Formula & System & Functional & Remark & Core-level In 3d binding-energy shift (relative to its element's mean in the defect-free film) [eV] \\
\hline
amorphous InGaZnO4 & In atom (with a share of the trapped electrons; neighbours O at 2.19 and 2.36 Å; nearest metal Zn at 3.13 Å; 3.46 Å from the defect) at interstitial H (charge -1; as a hydroxyl; nearest metals Zn at 2.4 Å, Ga at 2.7 Å, In at 2.8 Å, In at 2.9 Å and Zn at 3.3 Å) & r²SCAN ΔSCF & not checked against measurements; a learned potential made the glass; metals trap two of the electrons, and in HSE06 such forms are almost never as stable as charge +1; includes a lasting rearrangement of the glass; without the cell's charged background, about 0.2 eV higher per unit of positive charge & -0.28 \\